[TPSS] MoW7 intermetallic (P4/mmm, #123): density of states within about 0.2 eV of the Fermi energy = 0.502 states/eV per atom
[AM05] CuAg6Bi2 intermetallic (P-62m, #189) (remark: doubtful: the k-mesh, or the interpolation on it, may be too coarse): density of states within about 0.2 eV of the Fermi energy = 0.275 states/eV per atom
[r2SCAN meta-GGA] LaCoGe3 (lanthanum cobalt germanide) (I4mm, #107), +1% biaxial strain in the (001) plane: density of states within about 0.2 eV of the Fermi energy = 0.372 states/eV per atom, E_strain = 2.254 meV atom⁻¹, half-trace of the in-plane stress tensor (compression negative) = 1.989 GPa
[DFT (PBEsol)] In2AgSb (Amm2) (remark: doubtful): density of states within about 0.2 eV of the Fermi energy = 0.300 states/eV per atom
[r2SCAN meta-GGA] BaVSe3 (barium vanadium selenide) (Pm-3m, #221): density of states within about 0.2 eV of the Fermi energy = 1.056 states/eV per atom, spin polarization ratio near the Fermi energy = 78.81 %, max. atomic spin moment m_s = 1.591 μ_B
[r2SCAN meta-GGA] SrCu2O3 (Cmmm), +1.2% shear strain between [001] and [010]: density of states within about 0.2 eV of the Fermi energy = 0.309 states/eV per atom, E_strain = 0.123 meV atom⁻¹, τ_shear = 0.228 GPa
[HSE06 hybrid DFT] Lu4BiSbS4 (P4/mmm) (remark: doubtful): density of states within about 0.2 eV of the Fermi energy = 0.410 states/eV per atom
[rev-vdW-DF2] B4N2PAs (Pmm2, #25): density of states within about 0.2 eV of the Fermi energy = 0.032 states/eV per atom
[DFT-LDA] AuIn2 intermetallic (Fm-3m, #225): density of states within about 0.2 eV of the Fermi energy = 0.335 states/eV per atom, mean carrier speed at the Fermi energy = 11.69 10⁵ m/s
[r2SCAN meta-GGA] PtLi8 (I4/mmm), -2.4% biaxial strain in the (001) plane: density of states within about 0.2 eV of the Fermi energy = 0.368 states/eV per atom
[r2SCAN meta-GGA] Nb4Al intermetallic (Fmmm, #69), +0.75% uniaxial strain along [001]: density of states within about 0.2 eV of the Fermi energy = 0.909 states/eV per atom, E_strain = 0.367 meV atom⁻¹, uniaxial stress σ (positive in tension) = 1.352 GPa
[OFR2] Nb3Mo3PbGe (niobium molybdenum lead germanide) (R3, #146), +1% uniaxial strain along [0001]: density of states within about 0.2 eV of the Fermi energy = 0.448 states/eV per atom
[optPBE-vdW] Rh3Li2 intermetallic (R-3m, #166), on the lattice of Rh3Ni2: density of states within about 0.2 eV of the Fermi energy = 0.827 states/eV per atom
[SOGGA11] Ag8In intermetallic (I4/mmm, #139) (remark: doubtful): density of states within about 0.2 eV of the Fermi energy = 0.319 states/eV per atom
[HSE06 hybrid DFT] Ta2Al3Ti2 intermetallic (R-3m, #166): density of states within about 0.2 eV of the Fermi energy = 0.610 states/eV per atom, shear modulus (VRH average) = 30.92 GPa, VRH-averaged elastic modulus E = 86.34 GPa, C11 = 220.8 GPa, C12 = 109.6 GPa, C13 = 77.95 GPa
[DFT (PBEsol)] Heusler Cu2MnSb: density of states within about 0.2 eV of the Fermi energy = 0.469 states/eV per atom, mean carrier speed at the Fermi energy = 4.452 10⁵ m/s, spin polarization ratio near the Fermi energy = -39.19 %, max. atomic spin moment m_s = 3.567 μ_B
[DFT (PBEsol)] InCuO (indium copper oxide) (Cmme, #67), at 5 GPa: density of states within about 0.2 eV of the Fermi energy = 0.134 states/eV per atom
[GW (G0W0@PBEsol)] NiAs-type NbS, -3% uniaxial strain along [1-100]: density of states within about 0.2 eV of the Fermi energy = 0.658 states/eV per atom, mean carrier speed at the Fermi energy = 5.649 10⁵ m/s
[DFT-LDA] VSCl (C2/m, #12), -1.6% uniaxial strain along [010] (remark: doubtful: the average over energy may be far from the value at the Fermi level itself, and can even change the other way): density of states within about 0.2 eV of the Fermi energy = 0.689 states/eV per atom
[mBEEF] SrAu2P2 (strontium gold phosphide) (I4/mmm, #139): density of states within about 0.2 eV of the Fermi energy = 0.178 states/eV per atom
[GAM] Zr8Mo intermetallic (I4/mmm, #139): density of states within about 0.2 eV of the Fermi energy = 1.758 states/eV per atom
[vdW-DF-cx] Pd4Ag3Sn2 (C2/m), on the lattice of Pd4Cu3Sn2 (remark: doubtful): density of states within about 0.2 eV of the Fermi energy = 0.251 states/eV per atom
[r2SCAN meta-GGA] AgSnBi2Te4 (P2/m), at 2 GPa: density of states within about 0.2 eV of the Fermi energy = 0.588 states/eV per atom
[SG4] Ni3AgCuGa3 (Pmm2), -0.75% biaxial strain in the (100) plane: density of states within about 0.2 eV of the Fermi energy = 0.488 states/eV per atom
[PBEsol+SOC] Mn2FeSi (manganese iron silicide) (F-43m, #216) (remark: doubtful): density of states within about 0.2 eV of the Fermi energy = 0.393 states/eV per atom, max. atomic spin moment m_s = 2.258 μ_B, largest magnitude of the atomic orbital moment μ_L = 0.005 μ_B
[DFT (PBEsol)] La2Ir5PtCd intermetallic (Cm, #8), at 10 GPa: density of states within about 0.2 eV of the Fermi energy = 0.894 states/eV per atom
[MS-PBEl] Ni3B2 (nickel boride) (Immm, #71), +2% uniaxial strain along [001]: density of states within about 0.2 eV of the Fermi energy = 0.333 states/eV per atom
[DFT (PBEsol)] B2 MnNi: density of states within about 0.2 eV of the Fermi energy = 0.780 states/eV per atom, mean carrier speed at the Fermi energy = 3.284 10⁵ m/s, spin polarization ratio near the Fermi energy = -65.18 %, max. atomic spin moment m_s = 3.419 μ_B
[r2SCAN meta-GGA] MoRh3Co2 intermetallic (P-6m2, #187): density of states within about 0.2 eV of the Fermi energy = 0.744 states/eV per atom, spin polarization ratio near the Fermi energy = -29.37 %, max. atomic spin moment m_s = 2.058 μ_B
[DFT-LDA] Ni5GeS2 (I4/mmm, #139): density of states within about 0.2 eV of the Fermi energy = 0.614 states/eV per atom
[r2SCAN meta-GGA] Al2PdIr2MnTi2 (P-4m2, #115), +0.8% biaxial strain in the (001) plane: density of states within about 0.2 eV of the Fermi energy = 0.311 states/eV per atom, half-trace of the in-plane stress tensor (compression negative) = 1.890 GPa
[r2SCAN meta-GGA] TiCoCu intermetallic (I4mm, #107): density of states within about 0.2 eV of the Fermi energy = 0.601 states/eV per atom, mean carrier speed at the Fermi energy = 2.770 10⁵ m/s, spin polarization ratio near the Fermi energy = -47.02 %, max. atomic spin moment m_s = 1.286 μ_B